Simulation summary

With r²SCAN+rVV10, we obtain for the reaction H2O → OH* + H* (dissociative adsorption) on 1L h-BN (1.35 nm² cell) a change in the cell's outward dipole with the products adsorbed, from the surface before the step of -0.04 e Å. Calculations on Al(CH₃)₂ClI* → Al(CH₃)₂I* + Cl* on Al/Cu-terminated θ-CuAl₂(101) with r²SCAN+rVV10//rev-vdW-DF2 (remark: the same calculation in rev-vdW-DF2 missed its lab check) yield an activation barrier relative to the adsorbed reactant of 0.22 eV.